Calculated properties

With PBEsol, we obtain for delta′-niobium mononitride (+1% equibiaxial strain in (0001), other strain components zero) an average DOS within approximately ±0.2 eV of the Fermi level of 0.214 states/eV per atom, an average vF of 4.693 10⁵ m/s, a strain energy of 5.234 meV atom⁻¹ and a mean in-plane normal stress in the tension-positive convention of 8.081 GPa.

Calculations on MoTeSe (space group P3m1) with LDA (remark: doubtful) yield an average DOS within approximately ±0.2 eV of the Fermi level of 0.331 states/eV per atom.

With r2SCAN, we obtain for Sb2POCl (space group P4/nmm) an average DOS within approximately ±0.2 eV of the Fermi level of 0.167 states/eV per atom.

Calculations on Fe5Pt3Ni2 (space group P4/mmm) ((100) in-plane biaxial strain of -1.5%) with revPBE yield an average DOS within approximately ±0.2 eV of the Fermi level of 0.713 states/eV per atom, a spin polarization near the Fermi level of -52.99 % and a maximum local spin moment of 2.874 μB.

With LDA, we obtain for CoPbH3 (space group Cmcm) ((010) in-plane biaxial strain of -1.2%) an average DOS within approximately ±0.2 eV of the Fermi level of 0.371 states/eV per atom, a strain energy of 1.975 meV atom⁻¹ and a mean in-plane normal stress in the tension-positive convention of -2.454 GPa.

With LDA, we obtain for aluminum (space group Fm-3m) an average DOS within approximately ±0.2 eV of the Fermi level of 0.401 states/eV per atom.

Calculations on L12 MnNi3 (space group Pm-3m) (+2% uniaxial strain along [111]) with LDA yield an average DOS within approximately ±0.2 eV of the Fermi level of 1.003 states/eV per atom, a spin polarization near the Fermi level of -11.74 % and a maximum local spin moment of 3.467 μB. As measured, unstrained MnNi3 (Pm-3m) has an ordered moment of 3.2 μB (for Mn, ordered alloy).

Calculations on Ga4N3P (space group P3m1) with PW91 yield an average DOS within approximately ±0.2 eV of the Fermi level of 0.054 states/eV per atom.